DFT results

compound & symmetry & case & functional & remark & result \\
\hline
MoPt$_2$Si$_3$ & Pmc2$_1$ & point defect Pd$_{Pt}$ (10-fold site), 1/8 substitution & optPBE-vdW & doubtful: it includes the strain energy of another functional's geometry & substitution energy 0.24 eV \\
scheelite-type LiBiF$_4$ & - & point defect S$_{F}$, 1/16 substitution & HSE06 & - & calculated widest gap near the Fermi level 2.937 eV; calculated gap between filled and empty levels 1.956 eV; net spin moment of the cell 1 μB; largest spin moment on one atom 0.713 μB \\